We ran r²SCAN+rVV10 on NbSe2Br2 in P-1 and found that its effective mass of electrons is 1.30 m₀.
When Ag1 Hf1 In1 Te3 in P2_1/m is calculated with r²SCAN+rVV10, the effective mass of electrons is 0.75 m₀.
When Hf1 I6 Tl2 in R-3 is calculated with r²SCAN+rVV10, the effective mass of electrons is 1.90 m₀.
We ran r2SCAN meta-GGA on Cr2 Na3 Ni1 S6 in C2/m and found that its effective mass of electrons is 8.80 m₀.
When Ba2 Cu1 Ga1 S4 in P2_1/m is calculated with r2SCAN meta-GGA, the effective mass of electrons is 0.44 m₀.
We ran r²SCAN+rVV10 on C9H11N3S2 in P-1 and found that its effective mass of electrons is 1.90 m₀.
We ran r²SCAN+rVV10 on K2Pd3Te4 in Fmmm and found that its effective mass of electrons is 0.43 m₀.
When AcH(CN2) in Cmcm is calculated with r2SCAN meta-GGA, the effective mass of electrons is 0.88 m₀.
We ran r2SCAN meta-GGA on Al2 O7 Ra1 Sb2 in R32 and found that its effective mass of electrons is 0.92 m₀.
We ran r2SCAN meta-GGA on BaCu2(PO4)2·H2O in P2_12_12_1 and found that its effective mass of electrons is 17.00 m₀.
We ran r2SCAN meta-GGA on N2 O3 Zr3 in Cmc2_1 and found that its effective mass of electrons is 1.40 m₀.
When ytterbium digermanate pyrochlore is calculated with r2SCAN meta-GGA, the effective mass of electrons is 12.00 m₀.
We ran r2SCAN meta-GGA on Cl1 N2 Sr2 in C2/c and found that its effective mass of electrons is 0.84 m₀.
When CsNpWO6 in Imma is calculated with r2SCAN meta-GGA, the effective mass of electrons is 1.30 m₀.
When Er1 O4 Sb1 in P2_1/c is calculated with r2SCAN meta-GGA, the effective mass of electrons is 0.50 m₀.
We ran r²SCAN+rVV10 on C32H16I2N8Sn in P-1 and found that its effective mass of electrons is 2.90 m₀.
When Cl9 K3 Sb2 in P-3m1 is calculated with r²SCAN+rVV10, the effective mass of electrons is 0.73 m₀.
When Fe1 K1 Lu1 O3 in Cmcm is calculated with r²SCAN+U, the effective mass of electrons is 0.64 m₀.
When Be1 K2 Te2 in Ibam is calculated with r²SCAN+rVV10, the effective mass of electrons is 0.75 m₀.
When Ca1 Cs2 O6 Se2 in R-3m is calculated with r2SCAN meta-GGA, the effective mass of electrons is 2.30 m₀.
When potassium tetraperoxotantalate(V) in I-42m is calculated with r2SCAN meta-GGA, the effective mass of electrons is 1.70 m₀.
We ran r2SCAN meta-GGA on As1 In1 Li2 S4 in Imma and found that its effective mass of electrons is 0.55 m₀.
We ran r²SCAN+rVV10 on C5HN7 in P2_1/c and found that its effective mass of electrons is 2.70 m₀.
We ran r²SCAN+rVV10 on C18H14N2 in Pc and found that its effective mass of electrons is 3.30 m₀.